Calculated properties

rev-vdW-DF2 predicts that the (10-11) surface plane of 9R Cu (t_film = 10.8 Å) has a surface formation energy of 1.63 J/m². In experiments on Cu (Fm-3m), the mean surface energy is 1.65 J/m². r2SCAN gives the (10-10) surface plane of titanium palladium silicide (TiPdSi) [P-62m, no. 189] (t_film = 9.2 Å) a surface formation energy of 2.16 J/m².